Calculated properties

crystal	symmetry	system	functional	remark	result
hexagonal BN	-	Si substituting for B complexed with a B vacancy, at the measured lattice, charge -3, spin 1/2, about C1 symmetry, nucleus: N with 2 B at 1.41 to 1.45 Å and 1 Si at 1.71 Å, 1.71 Å from the atom with the most spin	r2SCAN on HSE06 geometries	-	spin-up minus spin-down electron count in the atom's Voronoi cell 0.031 electrons
rhombohedral Sb2Te3	R-3m, No. 166	Ni substituting for Sb, under the most favourable growth conditions for the dopant, Δμ_Ni = -0.52 eV and Δμ_Sb = -0.17 eV relative to the elemental phases	r2SCAN+rVV10 with HSE06 band edges	an unsure finite-size correction; not checked against measurements	defect formation energy at the valence band maximum (q = -1) 0.88 eV; defect formation energy at the valence band maximum (q = -2) 1.37 eV; defect formation energy at the valence band maximum (q = -3) 1.72 eV; defect formation energy E^f for a mid-gap Fermi level 0.66 eV
gas-phase dissociative electron attachment e⁻ + MoCpH(CO) → MoH(CO)⁻ + Cp	-	-	CCSD(T)//ωB97X-D3(BJ)	not checked against measurements; some of this molecule's thresholds have a large triples correction; a ground state's spin is unsure	0 K thermochemical threshold energy 3.18 eV
the second transition state in the aqueous cleavage of the Ta-O bond of TaO(OH)2-OTaO(OH)2 (a cluster model of Ta2O5) by H3PO4	-	3 further explicit waters, etchant at 1 mol/L, a path on which the metal first binds the new group; at this point: H transfer	B3LYP-D4/C-PCM	-	Ta–O distance to the leaving group 2.035 angstrom; magnitude of the unstable-mode frequency 898 cm⁻¹
indium zinc oxide (amorphous, 2 In per 1 Zn)	-	In atom (neighbours O at 2.05, 2.12, 2.15 and 2.22 Å; H at 1.89 Å; nearest metal In at 3.13 Å; 1.89 Å from the defect) at an O vacancy holding one H (charge +1; as H on metal; the missing O was bonded to 3 In and 1 Zn; nearest metals In at 2.0 Å, Zn at 2.2 Å, In at 2.2 Å, In at 2.7 Å and Zn at 3.3 Å)	HSE06 on r2SCAN geometries	such values missed their lab check, which had only other elements; a learned potential made the glass; the sign means little, as η is near 1	indium-115 quadrupolar coupling C_Q 159 MHz; η (EFG) 0.91
polar orthorhombic (Pca21) HfO2 with Mg on 6.25% of the cation sites and Nb on 12.5% of the cation sites	-	stress-free, one quasi-random Hf26Nb4Mg2O64 cell	r2SCAN meta-GGA	not checked against measurements	mean high-frequency relative permittivity 4.86
rutile-phase GeO2 (space group P42/mnm) with 6.25% of the Ge atoms replaced by Ce (2.2×10²¹ cm⁻³)	-	periodic charge-neutral dopants, lattice of the undoped crystal from r2SCAN, site point group mmm, no spin-orbit coupling	TASK on r2SCAN geometries	not checked against measurements; another form is close in energy, and other methods may prefer it	calculated mean energy of the lowest impurity band in the gap above the valence band edge 3.20 eV; calculated minimum energy of the lowest impurity band in the band gap, measured from the valence band maximum 2.98 eV; calculated top of the lowest impurity band in the gap above the valence band edge 3.36 eV; lowest gap impurity band occupation 0.0 %; share on Ce of the lowest impurity band in the gap 98 %; Ce-neighbor fraction of the lowest IB in the gap 2 %
NaCl	Fm-3m	cleavage on the (210) plane, with a stepped cut in a cell of 5.60 × 12.52 Å	PBEsol on rescaled r2SCAN geometries	not checked against measurements	work of cleavage into two relaxed surfaces with the energetically most favourable structure found at the r2SCAN level 0.498 J m-2
the reaction Rh(CH2CHCH2)(CO)2* → Rh(CH2CCH2)(CO)2* + H* on Si-terminated MnP-type RhSi(011) (axes b < a < c) precovered with 3.8 N(CH3)2 per nm²	-	1.58 nm² cell	rev-vdW-DF2	the barrier may be too low, as DFT didn't follow the whole path	C-H bond length in the transition state (breaking bond) 1.74 angstrom; abs(ν_imag) at the TS, rigid slab 744 cm⁻¹; net charge on the adsorbate at the saddle point (Bader partitioning) -1.37 e; ZPE difference between transition state and initial state -0.19 eV
cubic Y2O3	Ia-3	Al on Y's site next to N on O's site, charge +4, C1 symmetry, local vibrational mode: the highest of 6	HSE06 at r2SCAN's lattice	its lab check passed, but had no case like this	ω_harm 1267 cm⁻¹
indium zinc oxide (amorphous, 1 In per 5 Zn)	-	In atom (bonded to 6 O; 3.24 Å from the defect) at interstitial H (charge -1; as H on metal; nearest metals Zn at 1.7 Å, In at 1.9 Å, In at 2.8 Å, Zn at 2.8 Å and Zn at 2.9 Å)	r2SCAN meta-GGA	not checked against measurements; a learned potential made the glass; usually not the lowest form at this charge; without the cell's charged background, about 0.2 eV higher per unit of positive charge; with the core hole its sign may differ	initial-state chemical shift of the In 1s binding energy from its mean in the defect-free film -0.46 eV; initial-state contribution to the In 1s binding energy shift, referenced to the same atom with no defect present -0.06 eV
gaseous Co(acac)(C2H4)	-	name: (acetylacetonato)(ethylene)cobalt	ωB97M-V//ωB97X-D3(BJ)	-	ΔE_relax (cation, neutral geometry → cation geometry) -0.74 eV
RuAl	Pm-3m	Y on Ru's site	r2SCAN meta-GGA	not checked against measurements	solution energy of Y relative to bulk Y and bulk Ru 1.52 eV
amorphous Ga-Zn oxide (Ga:Zn = 1:5)	-	Zn atom (bonded to 4 O at 1.91 to 2.05 Å), defect-free, quenched sample 7	r2SCAN with semicore states	such values missed their lab check; a learned potential made the glass	C_Q(⁶⁷Zn) 23.3 MHz
one Cd atom on free-standing monolayer 1H-WSe2 with two neighbouring Se vacancies in the upper face	-	where it lands from above, in a periodic sheet of 79 atoms	r2SCAN+rVV10	-	E_HOMO − E_vac (atom side) -4.69 eV; LUMO energy relative to the vacuum level on the atom's side -4.14 eV
GaAlAs2 (P-4m2) with C on 3.12% of the As sites (6.8×10²⁰ cm⁻³)	-	ordered alloy, periodic array of neutral dopants, at the undoped r2SCAN lattice, no spin-orbit coupling	r2SCAN meta-GGA	not checked against measurements	free holes per dopant 1